DFT results

r2SCAN+rVV10 run on orthorhombic caesium tribromide (CsBr3) [No. 62] finished: B/G = 3.12, longitudinal sound velocity = 2.07 km s⁻¹, shear sound velocity = 0.98 km s⁻¹, average sound speed v_avg = 1.10 km s⁻¹, Debye temperature θD = 98 K, κ_min = 0.20 W/m·K